DFT results

Sc2CrVO6 (R3) was studied in r2SCAN+U, where its elastic constant (C11) equals 340 GPa, its elastic constant (C12) equals 175 GPa, its elastic constant (C13) equals 136 GPa, its elastic constant (C33) equals 275 GPa, its elastic constant (C44) equals 68.0 GPa and its elastic constant (C14) equals 3.2 GPa.
MgRhPt (Imma, No. 74) was studied in r2SCAN, where its elastic constant (C11) equals 306 GPa, its elastic constant (C12) equals 93.9 GPa, its elastic constant (C13) equals 128 GPa, its elastic constant (C22) equals 266 GPa, its elastic constant (C23) equals 147 GPa and its elastic constant (C33) equals 236 GPa.
Within r2SCAN, Ag2InGaO4 (P-3m1, No. 164) is found to have an elastic constant (C11) of 198 GPa, an elastic constant (C12) of 89.0 GPa, an elastic constant (C13) of 85.4 GPa, an elastic constant (C33) of 384 GPa, an elastic constant (C44) of 10.6 GPa and an elastic constant (C14) of -1.6 GPa.
CsTb2Ag3Se5 (Cmcm, No. 63) was studied in r2SCAN+rVV10, where its elastic constant (C44) equals 23.8 GPa, its elastic constant (C55) equals 23.0 GPa and its elastic constant (C66) equals 17.7 GPa.
KGaH3BP2O10 (C2/c) was studied in r2SCAN, where its elastic constant (C11) equals 117 GPa, its elastic constant (C12) equals 32.3 GPa, its elastic constant (C13) equals 27.2 GPa, its elastic constant (C22) equals 125 GPa, its elastic constant (C23) equals 59.4 GPa and its elastic constant (C33) equals 160 GPa.
Within r2SCAN+rVV10, C7H10FN3O3S (P-1, No. 2) is found to have an elastic constant (C44) of 4.8 GPa, an elastic constant (C55) of 5.1 GPa, an elastic constant (C66) of 4.3 GPa, an elastic constant (C14) of 0.3 GPa, an elastic constant (C15) of 1.2 GPa and an elastic constant (C16) of -1.1 GPa.
Within r2SCAN, Ca2Pt3AgSi4 (P-4m2, No. 115) is found to have an elastic constant (C11) of 193 GPa, an elastic constant (C12) of 71.4 GPa, an elastic constant (C13) of 108 GPa, an elastic constant (C33) of 201 GPa, an elastic constant (C44) of 53.2 GPa and an elastic constant (C66) of 28.4 GPa.
Within r2SCAN, Zr6ON2 (Pnnm, No. 58) is found to have an elastic constant (C11) of 288 GPa, an elastic constant (C12) of 107 GPa, an elastic constant (C13) of 89.5 GPa, an elastic constant (C22) of 310 GPa, an elastic constant (C23) of 88.1 GPa and an elastic constant (C33) of 310 GPa.
Sb3Se4 (C2/m, No. 12) was studied in r2SCAN+rVV10, where its elastic constant (C46) equals 16.1 GPa.
Within r2SCAN, CsMn(SCN)3 (P2_1/c, No. 14) is found to have an elastic constant (C46) of 1.1 GPa.
BaAu3Ge (P4/nmm, No. 129) was studied in r2SCAN, where its elastic constant (C11) equals 82.4 GPa, its elastic constant (C12) equals 62.5 GPa, its elastic constant (C13) equals 67.5 GPa, its elastic constant (C33) equals 115 GPa, its elastic constant (C44) equals 31.2 GPa and its elastic constant (C66) equals 36.0 GPa.
Within r2SCAN+U, Fe3Ge2O8 (P2_1/c, No. 14) is found to have an elastic constant (C46) of -0.9 GPa.